[LDA on r2SCAN+rVV10 geometries] a vacancy of O at the 180° domain wall on (10-10) in wurtzite ZnO, the zigzag inversion boundary IDB*, charge +2, one defect per 101 Å² of wall, wall moving held flat (remark: not checked against measurements): ΔE‡ for motion of the undefected domain wall, same area of wall = 1.590 eV
[HSE] O_i near the a-SiO₂/a-InGaZnO₄ interface, 1.7 Å into the amorphous InGaZnO4 from interface 2, bonded to 1 O at charge +2, bonded to 1 Ga + 1 In + 1 Zn at charge -2, Fermi level at the VBM of amorphous InGaZnO4, against O2 molecules (remark: one site in one model; not converged with the cell's size; not checked against measurements): defect formation energy E_f for q = +2 = -0.40 eV, defect formation energy E_f for q = -1 = 3.65 eV, defect formation energy E_f for q = -2 = 5.15 eV
[PBEsol on rescaled r2SCAN geometries] orthorhombic TiSi₂ (#70), free-standing (001) nanofilm (thickness 1.07 nm), axes a, b, c in increasing length, film of 5 atomic layers with an ordered N adsorbate layer of 5.1 atoms per nm² on top, conduction along [11̄0] at 300 K (remark: not checked against measurements): width-normalised ballistic conductance for a chemical potential shift of -0.2 eV = 5.74 G₀/nm, width-normalised ballistic conductance for a chemical potential shift of -0.1 eV = 4.78 G₀/nm, width-normalised ballistic conductance for a chemical potential shift of +0.1 eV = 5.28 G₀/nm, width-normalised ballistic conductance for a chemical potential shift of +0.2 eV = 5.97 G₀/nm
[r2SCAN on HSE06 geometries] baddeleyite (ZrO₂), Nᵢ, spin-1/2 center with charge -2 and roughly C1 symmetry (remark: this charge is never the stable one): total spin population on the N atoms = 0.73 electrons, total spin population on the O atoms = 0.28 electrons, total spin population on the Zr atoms = -0.02 electrons